Task: estimate the DFT (r2SCAN) result for TmMn6Fe6 intermetallic [Cm].
Answer: formation energy 0.03 eV/atom

Task: estimate the DFT (r2SCAN) result for cobalt ruthenium phosphide (CoRuP) [F-43m].
Answer: formation energy -0.40 eV/atom

Task: estimate the DFT (r2SCAN) result for SrRe4P2 [Cmmm].
Answer: formation energy -0.49 eV/atom

Q: What does DFT (r2SCAN) give for W3Re intermetallic [Pm-3n]?
A: The formation energy is 0.03 eV/atom.

Q: What does DFT (PBE) give for Cs5Pt4Tl intermetallic [I-4]?
A: The formation energy is 0.15 eV/atom.

Task: estimate the DFT (r2SCAN) result for LuRh3Tl2 intermetallic [P-3m1].
Answer: formation energy -0.40 eV/atom

Task: estimate the DFT (r2SCAN) result for Lu2O2(CN2) [P-3m1].
Answer: formation energy -2.35 eV/atom

Q: What does DFT (PBE) give for lutetium aluminum oxide (LuAlO3) [Cmcm]?
A: The formation energy is -3.16 eV/atom.

Task: estimate the DFT (r2SCAN) result for CeFeSi3 [I4mm].
Answer: formation energy -0.52 eV/atom

Task: estimate the r2SCAN+U result for MgNi2TeO6 [R3].
Answer: formation energy -1.65 eV/atom

Task: estimate the DFT (r2SCAN) result for CaEu4Br4F6 [I4/mmm].
Answer: formation energy -3.46 eV/atom

Q: What does DFT (r2SCAN) give for molybdenum manganese phosphide (MoMnP) [Pnma]?
A: The formation energy is -0.50 eV/atom.

Q: What does r2SCAN+D4 give for AsHF6 [Cm]?
A: The formation energy is -2.09 eV/atom.

Q: What does DFT (PBE) give for beryllium titanium nitride (BeTiN2) [Pna21]?
A: The formation energy is -1.20 eV/atom.

Q: What does r2SCAN+rVV10 give for Ta2O3Cl4 [C2/m]?
A: The formation energy is -2.33 eV/atom.

Q: What does r2SCAN+U give for lithium iron aluminum oxide (Li5Fe3Al2O10) [Pm]?
A: The formation energy is -2.35 eV/atom.

Q: What does DFT (r2SCAN) give for cubic BN?
A: The formation energy is -1.30 eV/atom.
Experiment gives BN (F-43m) a formation enthalpy of -266.8 kJ/mol (cubic (c-BN), 298 K, fluorine combustion calorimetry).

Task: estimate the DFT (r2SCAN) result for yttrium zirconium boride (YZr2B3) [Cmcm].
Answer: formation energy -0.71 eV/atom

Q: What does DFT (PBE) give for LuHfIr [P4/nmm]?
A: The formation energy is -0.68 eV/atom.

Task: estimate the DFT (r2SCAN) result for lanthanum silicide (LaSi2) [P6/mmm].
Answer: formation energy -0.67 eV/atom
As measured, LaSi2 (I41/amd) has a formation enthalpy of -44.4 kcal/mol (298 K).

Q: What does r2SCAN+rVV10 give for Hf2OSe3 [P21/m]?
A: The formation energy is -2.02 eV/atom.

Q: What does DFT (r2SCAN) give for copper ruthenium oxide (CuRuO2) [R-3m]?
A: The formation energy is -0.75 eV/atom.

Task: estimate the hybrid DFT (HSE06) result for rubidium gallium hydride (RbGaH2) [Pnma].
Answer: formation energy -0.25 eV/atom

Q: What does DFT (r2SCAN) give for Eu3Ir4Ge4 [I-43m]?
A: The formation energy is -0.76 eV/atom.

Q: What does r2SCAN+U give for Co2SiO4 [I-42d]?
A: The formation energy is -2.06 eV/atom.
As measured, Co2SiO4 (Pnma) has a formation enthalpy of -353 kcal/mol, or -2.19 eV/atom (single crystal, 298 K).

Task: estimate the DFT (r2SCAN) result for LaGdMgHfO6 [P21].
Answer: formation energy -3.61 eV/atom

Q: What does DFT (PBE) give for ordered BaTe0.8S0.2 [R-3m]?
A: The formation energy is -1.86 eV/atom.

Q: What does r2SCAN+rVV10 give for Li5SrYbBi3 intermetallic [I4mm]?
A: The formation energy is -0.80 eV/atom.

Task: estimate the HSEsol result for NaAgGeS3 [Cc].
Answer: formation energy -0.61 eV/atom

Q: What does DFT (r2SCAN) give for magnesium platinum oxide (MgPtO3) [R-3]?
A: The formation energy is -1.59 eV/atom.

Q: What does r2SCAN+D4 give for CuTe2Br [P21/c]?
A: The formation energy is -0.24 eV/atom.

Task: estimate the rev-vdW-DF2 result for SrSbSe2F [P4/nmm].
Answer: formation energy -1.78 eV/atom